Simulation summary

Crystal, Space group, Theory, Mean Zn-site bond distance (CN = 6) [Å]
Zn2SiMoO7, Cm, DFT (PBEsol), 2.155
ZnSnAl4O8, C2/m, DFT (PBEsol), 2.134